{"formula": "Au2SnSb2", "sg": "R-3m", "case": "(10-11) surface, 10.6 Å film", "xc": "r²SCAN+D3(BJ)", "electronic density of states near the Fermi level (within about 0.2 eV) [states/eV per atom]": 0.403}
{"formula": "elpasolite CuNaRb₂F₆", "xc": "DD-RSH-CAM", "largest local spin magnetic moment μ_spin [μB]": 1.509}
{"formula": "Cu₄Pt", "case": "(001) film, thickness ~7 Å, Fe replacing the outermost Cu atoms", "xc": "PBEsol", "total magnetic moment per atom [μB/atom]": 1.27}
{"formula": "Sc₅SiTe₄", "sg": "No. 87", "xc": "LDA", "electronic density of states near the Fermi level (within about 0.2 eV) [states/eV per atom]": 0.619}
{"formula": "ScNi8Au3", "sg": "R3m", "case": "neutral Ni vacancy (site 2 of 4), 36-atom cell", "xc": "r²SCAN", "average outward relaxation of the first-neighbor shell around the defect [Å]": -0.047, "maximum host-atom displacement [Å]": 0.062}
{"formula": "(112̄0) ordered Sr₀.₂₅Ca₀.₇₅Cu surface", "sg": "No. 156", "case": "8.3 Å thin film", "xc": "r²SCAN", "electron work function [eV]": 2.97}
{"formula": "Y₂MgN", "sg": "No. 194", "case": "neutral Y_Mg, 32 atoms per supercell", "xc": "optB88-vdW", "electronic density of states near the Fermi level (within about 0.4 eV) [states/eV per atom]": 0.872}
{"formula": "delafossite AlCuO₂", "sg": "No. 166", "case": "As_O, 1 of 14 replaced", "xc": "PBEsol", "substitution energy E_sub [eV]": 8.40}
{"formula": "Ni6SnSe2", "sg": "I4mm", "case": "(100) surface, 3.6 Å film", "xc": "PBEsol+DMFT", "largest paramagnetic-state d-shell local moment at long times [μB]": 0.515, "largest instantaneous d-shell magnetic moment [μB]": 1.034, "quasiparticle mass enhancement factor m*/m_b": 2.116}
{"formula": "(010) ordered Ga₀.₆Al₀.₄P₀.₄Sb₀.₆ surface", "sg": "No. 8", "case": "8.3 Å thin film", "xc": "N12-SX", "conduction band minimum below the vacuum level [eV]": 3.70}
{"formula": "Zn₄Hg₂SeTe₅", "sg": "No. 8", "case": "neutral Te_Hg (next to 2 Se and 2 Te), 36-atom supercell, elemental reference states", "xc": "PBEsol", "formation enthalpy [eV]": 1.62}
{"formula": "Al₆CuRu", "sg": "No. 10", "case": "neutral Cu_Ru, 32 atoms per supercell", "xc": "r²SCAN", "electronic density of states near the Fermi level (within about 0.4 eV) [states/eV per atom]": 0.376}